Computed values

KCdSbBr<sub>3</sub>Cl<sub>3</sub> (P1) / r2SCAN meta-GGA / total (electronic + ionic) dielectric constant: 12.2
ZnB2SiO6 (R-3, no. 148) / HSE06 hybrid DFT / atomic volume: 8.2 A^3/atom
BaSrPd<sub>2</sub>As<sub>2</sub> (P-3m1) / r²SCAN+SOC / calculated band gap: 0.00 eV
Ca4Co2NiPtN4 (Fmmm) / HSE06 hybrid DFT / atomic volume: 15.1 A^3/atom
ZnNi<sub>4</sub>AlP (P4/mmm) / PBEsol+DMFT / largest persistent d-electron local moment in the paramagnet: 0.072 Bohr magnetons / largest equal-time local magnetic moment of any d shell: 0.973 Bohr magnetons / quasi-particle mass in units of the bare band mass: 1.281
Lu<sub>3</sub>YO (Pm-3m), under 0.5 GPa pressure / DFT-LDA / density of states N(E) averaged over approximately E<sub>F</sub> ± 0.2 eV: 1.012 states/eV per atom
BaMgAl (I4/mmm) / HSE06 hybrid DFT / bulk modulus: 25 GPa
CuAlSi<sub>2</sub>O<sub>6</sub> (R32) / HSE06 hybrid DFT / lowest optical-branch frequency at the BZ center (negative for an imaginary mode): -324.0 1/cm